crystal  system  theory  remark  result
polar orthorhombic (Pca21) ZrO2 with Mg on 3.12% of the cation sites and compensating vacancies on 1.56% of the O sites  (111) film, -1% biaxial strain, Zr31MgO63 SQS cell, homogeneous polarization switching via Pbcm with O crossing the cation planes  HSE06 on r2SCAN+rVV10 geometries  -  calculated energy gap (at the transition state) 4.91 eV
bare rutile TiO2(110)  ligand transfer O* + SO2Cl2 → O-SO2Cl* + Cl*, which hands Cl to a top Ti atom (originally bonded to 5 O), 1.15 nm² cell  HSE06-D3(BJ)//r2SCAN+rVV10  not checked against measurements; a higher saddle may lie on the way; sensitive to the slab's thickness; the barrier may be largely the molecule's release from another site  activation energy from the adsorbed state 1.92 eV; TS energy relative to separated reactants 0.84 eV; activation barrier in the reverse direction 3.42 eV; overall energy barrier (largest energy rise from any state to any later state) 1.92 eV
4-formula-unit SrTiO3 perovskite supercell with 1 Ga substituted for Ti and 1 F for O  most stable of the arrangements considered, mechanically free, symmetry Pm  DD-PBE0 on r2SCAN+rVV10 geometries  not checked against measurements  calculated energy gap 3.61 eV
β-Si3N4(0001) slab terminated by 6.0 NH2 and 6.0 NH per square nanometer of surface  I atom (bonded to Si) of intact adsorbed SiH2I2, surface coverage 0.67 nm⁻²  r2SCAN ΔSCF on r2SCAN+rVV10 geometries  not checked against measurements  I 3d5/2 XPS chemical shift referenced to the I atom bonded to Si in the free SiH2I2 molecule -2.72 eV; I 3d5/2 initial-state shift vs. Si-bound I in SiH2I2(g) -1.75 eV; final-state term of ΔBE(I 3d5/2) vs. gas-phase SiH2I2 (reference I bonded to Si) -0.97 eV
Se + Rb system (two neutral atoms in free space)  lowest electronic state found, relative to the separated-atom limit  scalar-relativistic ωB97M-V  not checked against measurements  potential energy of interaction with the atoms 1.3 Å apart 50.90 eV; potential energy of interaction with the atoms 1.4 Å apart 34.51 eV; potential energy of interaction with the atoms 1.5 Å apart 23.61 eV; potential energy of interaction with the atoms 1.6 Å apart 16.32 eV; potential energy of interaction with the atoms 1.8 Å apart 7.357 eV; potential energy of interaction with the atoms 2 Å apart 2.507 eV
cyclo[CH2CH2CH2CH2CH2CH2](ads) on Co(0001)  -  optB88-vdW//rev-vdW-DF2  the same calculation in rev-vdW-DF2 missed its lab check  adsorption energy ΔE_ads (exothermic negative) -0.69 eV; E_form using CH4 gas and H2 gas as references 3.13 eV
Cu(111) surface with an adatom  reaction Cu* + HBr(g) + PMe3(g) → CuBr(PMe3)(g) + 0.5 H2(g) at the added Cu atom (originally bonded to 3 Cu), 1.37 nm² surface cell  RPBE//r2SCAN+rVV10  not checked against measurements  overall reaction energy, normalized per atom removed -1.42 eV
clean Mo(110) surface  N atom (in C2H5N; bonded to 2 C, and to 2 Mo of the surface) of the adsorbed product of the step NMe2* → MeN=CH2* + H* (earlier: NMe2 is adsorbed alone), surface coverage 0.89 nm⁻²  RPBE ΔSCF on r2SCAN+rVV10 geometries  its lab check passed, but had no case like this; the product may have lower forms  N 1s binding energy (referenced to the Fermi level, calibrated to one measured line) 398.45 eV
gas-phase reaction SiF3(NEt2) → SiHF3 + EtN=CHMe  -  PBE0-D3(BJ)  not checked against measurements  ΔrH(298 K) 155.2 kJ mol⁻¹; ΔrS(298 K, 1 bar) 169 J/(mol K)
Si42C10O64 model of amorphous silicon oxycarbide containing 9 at.% carbon and no hydrogen  reaction Si-O + H2O → Si-OH + H-O of one molecule with one Si-O bond, for one 1.67 Å Si–O bond chosen for its low-energy transition state, attacked Si coordinated by 4 O, leaving O by 2 Si, Si–O–Si angle 133°  PBE0-D3(BJ) on r2SCAN+rVV10 geometries  the glass is a bond-switching model  calculated zone-centre energy gap of the cell prior to the molecule's arrival 6.71 eV; calculated cell bandgap at the Γ point with the molecule adjacent, prior to reaction 6.34 eV; calculated band gap Eg at Γ for the transition structure 6.78 eV; calculated Eg (supercell, Γ, product state) 6.84 eV
gas-phase reaction AsH2(vinyl) → AsH + C2H4  -  PBE0-D3(BJ)  not checked against measurements  ΔrH(298 K) 131.6 kJ mol⁻¹; ΔrS(298 K, 1 bar) 133 J/(mol K)
SiCl3CH3 on Si-terminated Mo5Si3(110)  -  detailed balance with unit sticking on r2SCAN+rVV10//rev-vdW-DF2  the same calculation in rev-vdW-DF2 missed its lab check on binding energies  log10 of the desorption rate constant in s⁻¹ at 200 °C 11.9; log10 of the desorption rate constant in s⁻¹ at 300 °C 12.6; log10 of the desorption rate constant in s⁻¹ at 400 °C 13.0
the gas-phase addition Nb((CH3)3CN)(N(CH3)2)3 + SiH4 → Nb((CH3)3CNH)(N(CH3)2)3(SiH3)  -  ωB97X-D3(BJ)  -  Hirshfeld atomic charge on niobium in reactant 1 0.78 e; R_H–Si (reacting bond in reactant 2) 1.48 angstrom; Mayer bond order (MBO) of the reactive H–Si bond in the second reactant 0.96
AlN(10-10), with one NH2 on each top Al and one H on each top N, after adsorbing 1.1 HF per nm²  0.93 nm² surface cell  r2SCAN+rVV10  -  change in vacuum level on surface modification, aligned to the potential in the slab interior 0.06 eV
bare (-111) surface of monoclinic HfO2  N atom (in C6H18HfN3; bonded to 2 C and Hf, and to Hf of the surface; one of 2 alike) of the adsorbed product of the step Hf(NMe2)4 → Hf(NMe2)3* + NMe2*, surface coverage 0.76 nm⁻²  r2SCAN ΔSCF on r2SCAN+rVV10 geometries  not checked against measurements; the product may have lower forms  N 1s core-electron binding energy shift (ΔCEBE) relative to N coordinated by 2 C and one Hf in the free TDMAH molecule 0.31 eV; initial-state term of ΔEB(N 1s), referenced to N coordinated to 2 C and Hf in the free Hf(NMe₂)₄ molecule 1.30 eV; core-hole screening contribution to the N 1s core-level shift with respect to N bound to 2 C and Hf in gas-phase TDMAH -0.99 eV
substitutional Mg on Si sites at the (011) twin boundary in C54 TiSi2  0.88 nm⁻² solute, setting a < b < c  LAK + Landauer transport  the same calculation in r2SCAN missed its lab check on pure metals' clean boundaries; the solute hardly binds there; the solute's site lies off the boundary plane; may not be converged  RA_doped − RA_clean 0.142 fΩ m²; ASR (area-specific resistance) 0.957 fΩ m²; electron reflection coefficient R (mean) 37.0 %; Landauer conductance divided by cross-sectional area 0.3873 ×10¹⁵ S/m²
H(ads) on Ru(0001) with an existing CO coverage of 7.5 nm⁻²  surface cell area 1.59 nm²  optB88-vdW//rev-vdW-DF2  the same calculation in rev-vdW-DF2 missed its lab check on clean surfaces; the clean surface's cell may differ in width  adsorption energy penalty vs. the clean surface (positive = weaker binding) 0.11 eV
amorphous In-Ga-Zn oxide (In:Ga:Zn = 1:3:2)  defect-free, quenched sample 5  LAK ΔSCF on r2SCAN geometries  such values missed their lab check; a learned potential made the glass  avg. O 1s − In 3d BE separation shift (sample minus In2O3 crystal) 0.25 eV; change in mean [BE(O 1s) − BE(Ga 2p)] vs. crystalline β-Ga2O3 -0.18 eV; avg. O 1s − Zn 2p BE separation shift (sample minus ZnO crystal) -0.30 eV
dissociation of gaseous Ni(CO)2⁻ into Ni(CO)⁻ and CO  -  ωB97M-V//ωB97X-D3(BJ)  not checked against measurements; the double hybrid and the other functionals disagree  ΔE_diss(0 K) 1.78 eV
InGaZnO4 (amorphous, quench rate = 3 K/ps)  O atom (bonded to 3 In and 1 Zn; 2.78 Å from the defect) at an O vacancy holding two H (charge 0; as two H on metals; the missing O was bonded to 1 In, 1 Ga and 1 Zn; nearest metals Zn at 2.1 Å, In at 2.1 Å, Zn at 2.7 Å, Ga at 3.0 Å and Ga at 3.1 Å)  LAK on r2SCAN geometries  such values missed their lab check; a learned potential made the glass  ¹⁷O NMR quadrupolar coupling parameter C_Q -1.86 MHz
1.85 at.% Te-substituted Si (Fd-3m, impurity density 9.2×10²⁰ cm⁻³)  periodically doped with neutral impurities, r2SCAN cell parameters from before doping, excluding SOC  TASK on r2SCAN geometries  not checked against measurements  number of conduction electrons per impurity atom 2
SiH3I(ads) → SiH2I(ads) + H(ads) on CoSi(100) with mixed Co/Si termination  -  harmonic transition-state theory on optB88-vdW//rev-vdW-DF2  the same calculation in rev-vdW-DF2 missed its lab check on barriers; it probably has a faster way to split  log10 of the forward rate constant in s⁻¹ at 200 °C 10.3; log10 of the forward rate constant in s⁻¹ at 300 °C 10.8; log10 of the forward rate constant in s⁻¹ at 400 °C 11.2; log10 of the reverse rate constant in s⁻¹ at 300 °C, per site at unit coverages 9.7; log10 of the reaction probability per incident gas molecule at 300 °C 0.0
Rh(C2H4)2 adsorbed on Si-terminated MnP-type RhSi(011) (axes b < a < c)  -  rev-vdW-DF2  -  shortest Rh–Si bond length between adsorbate and surface 2.31 angstrom; nearest-neighbour distance from adsorbate Rh to surface Rh 2.75 angstrom; longest rhodium-carbon bond length in the adsorbate 2.25 angstrom; largest C-C bond length inside the adsorbate 1.40 angstrom
[AlF3(H2O)3] species in an aqueous medium  geometry: octahedral, multiplicity: 1  ωB97M-V/SMD//B3LYP-D4 with no outer waters  -  HOMO eigenvalue -11.848 eV; energy of the lowest unoccupied molecular orbital (which may be diffuse) 0.497 eV; continuum solvation energy -186.4 kJ mol⁻¹; magnitude of the dipole moment 11.95 D